Calculated properties

rev-vdW-DF2 run on unmodified ZrO₂(001) in the monoclinic phase, ordered monolayer of the sulfonic acid C6H6O3S (R-SO3H → RSO3* + H*, R = phenyl, H* on a surface anion) (remark: this kind of calculation missed its lab check; at one density or more, includes a rearrangement of the surface) finished: more stable of the coverages 2.48 and 3.73 by energy per molecule = 2.48 molecules/nm²
r2SCAN+rVV10 run on bare Rh(111), band of the umbrella of CH3 bonded to N (mixed with the antisymmetric deformation of CH3 bonded to Si; 2 modes per cell) at the reacting site after the step SiMe3(NMe2) → SiMe3* + NMe2*, 1.0 nm² cell (remark: such values missed their lab check in r2SCAN+rVV10; the product may have lower forms) finished: harmonic wavenumber of the lowest mode in the band = 1408 cm-1, highest harmonic frequency in the band = 1434 cm-1
r2SCAN+rVV10 run on t-phase (P42/nmc) HfO₂(100) capacitor with shorted top and bottom Rh(110) electrodes, 8 cation planes thick, clamped to the polar phase's lattice, pseudocubic indices, fourfold axis in the plane along the polar phase's long axis, fcc Rh strained to fit the film, abrupt single-domain model (remark: the same calculation in HSE06 missed its lab check) finished: Schottky barrier for electrons, averaged over the two electrodes = 2.25 eV, mean Schottky barrier for holes at the two interfaces = 2.96 eV
DD-r2SCAN run on monoclinic hafnium oxide (space group P2₁/c, #14), Niᵢ, net spin 0 μB at charge +2 and 1 μB at charge +1 (remark: a lower electronic state was found; such values missed their lab check) finished: classical (Franck-Condon) emission energy for radiative electron capture at charge +2 = 2.09 eV, optical ionization energy (vertical) for electron detrapping from charge +1 = 4.88 eV
HSE06 on r2SCAN+rVV10 geometries run on Gd in place of Zr at the 180° domain wall on (100) in polar orthorhombic (Pca21) ZrO2, with the tetragonal pattern kept and the polar layers in register, charge -1, defect at (0, 0, 0) of the non-polar parent's cell, one defect per 51 Å² of wall, wall moving with oxygen staying in its cation tetrahedron (remark: not checked against measurements; depends on the cell's width) finished: pristine-wall migration barrier for the same area of wall = 0.210 eV
LAK on r2SCAN geometries run on In-Ga-Zn oxide (amorphous, 2:1:3 metal atomic ratio), O atom (bonded to 2 In and 2 Zn; 2.77 Å from the defect) at an O vacancy (charge +2; the missing O was bonded to 2 In and 1 Zn; nearest metals Zn at 2.1 Å, In at 2.4 Å, In at 2.8 Å, Zn at 3.1 Å and Zn at 3.1 Å) (remark: such values missed their lab check; a learned potential made the glass; includes a lasting rearrangement of the glass) finished: electric quadrupole coupling constant C_Q of the O-17 nucleus = -1.98 MHz
binary-encounter-Bethe (BEB) theory on G0W0 levels//ωB97X-D3(BJ) run on gaseous SiH2(NHMe2), name: (dimethylamine)dihydridosilicon (remark: not checked against measurements) finished: total cross section for ionization by electron impact at 8 eV = 0.251 Å², total cross section for ionization by electron impact at 10 eV = 1.15 Å², total cross section for ionization by electron impact at 12 eV = 2.13 Å², total cross section for ionization by electron impact at 15 eV = 3.72 Å², total cross section for ionization by electron impact at 20 eV = 6.74 Å², total cross section for ionization by electron impact at 30 eV = 10.8 Å²
r2SCAN+rVV10 run on polar orthorhombic (Pca21) Hf₀.₅Zr₀.₅O₂ with Gd on 12.5% of the cation sites and compensating vacancies on 3.12% of the O sites, (001) film at +2% biaxial strain, one quasi-random Hf14Zr14Gd4O62 cell, uniform polarization reversal with the polar and spacer layers swapping roles (remark: not checked against measurements) finished: polarisation switching barrier = 32.1 meV per formula unit, ΔE(reversed − initial), same dopant site occupancy = 28.7 meV per formula unit, switched charge density along c divided by two (P_s) = 33.5 μC cm⁻²
r2SCAN+rVV10 run on α-cristobalite SiO2(101) with 4.9 single silanols per nm², reaction O-AlH2(NMe3)* + O3 → O-AlH(NMe3)(OOOH)* (oxidant's insertion; following O-H* + AlH3(NMe3) → O-AlH2(NMe3)* + H2; the grafted Al is bonded to one O of the surface), 1.63 nm² cell (remark: not checked against measurements; no saddle was found; one determinant describes ozone poorly; the barrier from the intact adsorbed state is unknown) finished: E_a from the start of the path = 0.00 eV
optB88-vdW//rev-vdW-DF2 run on the reaction CH3NC(CH3)O* → CH3CNCH3* + O* on Cu(111) (remark: the same calculation in rev-vdW-DF2 missed its lab check) finished: E_TS − E_IS, with the adsorbed reactant as initial state = 1.84 eV
HSE06-D3(BJ)//r2SCAN+rVV10 run on hydroxylated α-Al₂O₃ (0001) with a bridging OH density of 15.3 nm⁻², reaction O-AlMeCl* + O → O-AlCl(CH2)* + OH (hydrogen abstraction by a radical; following O-H* + AlMe2Cl → O-AlMeCl* + CH4; the grafted Al is bonded to one O and two OH of the surface), 1.37 nm² cell finished: calculated E_LUMO − E_HOMO of the thin slab before the step (surface states counted) = 5.56 eV, position of the slab's highest filled level on the vacuum scale prior to the reaction step = -6.86 eV, vacuum-aligned lowest empty level of the slab before the surface reaction = -1.30 eV, calculated electronic gap of the thin slab model with its surface states in the TS structure = 2.59 eV, calculated thin-slab band gap with surface states for the product surface after any gaseous product has desorbed = 3.65 eV, slab HOMO energy vs. vacuum after reaction (any gas-phase product removed) = -6.16 eV
RPBE on r2SCAN geometries run on hexagonal hafnium diboride (space group P6/mmm, #191), vacancy-mediated Y diffusion, on Hf's site, paired with a vacancy of Hf (remark: not checked against measurements; activation energies built on it missed their lab check) finished: migration barrier within the (001) plane = 6.26 eV, upper bound on the barrier to 3D long-range migration, E_m = 9.06 eV, peak energy of the highest impurity–vacancy exchange step, measured from the most strongly bound impurity–vacancy pair = 5.07 eV
r2SCAN ΔSCF on r2SCAN+rVV10 geometries run on adsorbate-free cubic-phase TaN(100) with structural distortion, surface Ta atom (bonded to 5 N, and to 2 N of the adsorbate; 0.5 Å below the adsorbate-free surface's top heavy atom) beside intact adsorbed N2, coverage 0.65 per nm² (remark: its lab check passed, but had no case like this; the thin slab distorts; the surface is metastable, as it has a lower form; the slab is probably too thin, so it may be 0.4 eV off) finished: tantalum 4f7/2 core-electron binding energy shift (ΔCEBE) from the same level in the substrate = -0.03 eV, Ta 4f7/2 initial-state shift vs. the substrate line = -0.14 eV, Ta 4f7/2 final-state shift vs. the substrate line = 0.11 eV
r2SCAN on r2SCAN+rVV10 geometries run on uncovered (110) face of tungsten, surface W atom (bonded to 10 W, and to O of the adsorbate; level with the adsorbate-free surface's top heavy atom; one of 2 alike) beside the adsorbed product of the step OH* → O* + H* (earlier: OH is adsorbed alone), coverage 0.88 per nm² (remark: the product may have lower forms) finished: ground-state partial charge on W from Bader analysis = 0.33 e, final-state Bader charge of W, including the core-hole charge = -0.23 e, range (max − min) of W 4f7/2 shifts over like atoms in the initial-state approximation = 0.21 eV
PBE0-D3(BJ)/SMD//B3LYP-D4 run on the aqueous cleavage of the Ge-Ge bond of Ge(GeH3)(OH)2-GeH3 (a cluster model of germanium) by F⁻, no further explicit waters, etchant at 1 mol/L, associative path (remark: this method missed its lab check; the change with temperature is unreliable; with so few waters the barrier may be far off; ωB97M-V's barriers for Ge and SiGe are far above those from measured etch rates) finished: decadic logarithm of the Eyring–Polanyi rate per bond in s⁻¹ at 80 °C with etchant at 1 mol dm⁻³ = 2.6
LAK + defect scattering theory run on orthorhombic zirconium monosilicide (space group Cmcm, #63), (Cᵢ–Va_{Zr}) defect complex (remark: not checked against measurements) finished: Tr(Δρ_0)/(3c) (c → 0) = 85.5 μΩ cm per at.%
LAK on r2SCAN geometries run on amorphous In-Ga-Zn oxide (In:Ga:Zn = 1:3:6), O atom (bonded to 1 Ga and 3 Zn; 3.05 Å from the defect) at interstitial H (charge +1; as a hydroxyl; nearest metals Zn at 2.3 Å, Zn at 2.4 Å, Zn at 2.5 Å, Ga at 2.8 Å and Zn at 2.8 Å) (remark: such values missed their lab check; a learned potential made the glass) finished: electric quadrupole coupling constant C_Q of the O-17 nucleus = 2.43 MHz
r2SCAN+rVV10 run on amorphous InGaZnO₄ surface model (OH coverage = 6.9 nm⁻²), band of the bend of OH bonded to two Zn (mixed with the W-F stretch of F bonded to W; the lower in wavenumber of 2 such; one mode per cell) at the reacting site before the step O-H* + O-WF5* → (O)2WF4* + HF (earlier: WF6 binds at O-H and loses F as HF), 1.2 nm² cell (remark: not checked against measurements; one small patch, and a learned potential made the glass) finished: IR intensity per cell with the field normal to the surface = 24 km/mol
RPBE ΔSCF on r2SCAN+rVV10 geometries run on uncovered (110) face of molybdenum, N atom (bonded to 2 H and C, and to Mo of the surface) of intact adsorbed MeNH2, coverage 0.89 per nm² (remark: its lab check passed, but had no case like this) finished: N 1s core-level binding energy relative to E_F (calibrated against one experimental peak) = 400.01 eV
HISS run on vacant O site near the amorphous Al₂O₃/monolayer MoS₂ interface, 3.7 Å into the amorphous Al2O3 from interface 1, at a site bonded to 3 Al (remark: one site in one model; one charge is only metastable; not converged with the cell's size; the same calculation in HSE06 missed its lab check) finished: +1/0 transition energy above the valence-band top of single-layer MoS₂ = 2.82 eV
r2SCAN+rVV10 run on ZnF₂ (101) surface, top Zn atom (originally bonded to 5 F) carrying 2 hfac (the surface has 2 F fewer), 1.32 nm² cell (remark: a state may be metastable) finished: Bader charge q of the zinc atom = 1.50 e, total Bader charge of the ligands = -1.46 e, outward displacement of the Zn atom = 0.21 Å, shortest bond length between the Zn atom and the surface = 2.00 Å, number of surface bonds retained by the Zn atom = 3
ωB97M-V without VV10//ωB97X-D3(BJ) run on gaseous GeH3(hmds), name: (bis(trimethylsilyl)amino)germane (remark: not checked against measurements) finished: static isotropic electronic polarizability α_iso = 23.7 Å³
HSE run on carbon substituted for silicon near the interface of SiO₂ with the (1-100) face of 4H-SiC, 0.3 Å into the 4H-SiC from interface 2, at a site bonded to 3 C + 1 O (remark: one site in one model; a metastable level; includes a wider rearrangement of the stack; this method missed its lab check; includes rebonding) finished: vertical +2-to-+1 level measured from the valence band maximum of 4H-SiC = 1.85 eV, relaxation energy after the vertical transition from charge +2 to +1 = 0.91 eV, ΔQ between the relaxed geometries of charge states +2 and +1 = 15.6 amu^½ Å
r2SCAN+rVV10//rev-vdW-DF2 run on elementary step SiHCl₃* → SiCl₃* + H* on the Si termination of tetragonal WSi₂(112) at 14.5 nm⁻² F precoverage, 1.24 nm² cell (remark: the same calculation in rev-vdW-DF2 missed its lab check on clean surfaces' barriers; the layer has a lower arrangement that the search missed; the surface itself rearranges; counts from the reactant's rearranged layer; may include a further rebuilding of the surface; the barrier may be too low, as DFT didn't follow the whole path) finished: TS energy vs. gas-phase reactant = 1.25 eV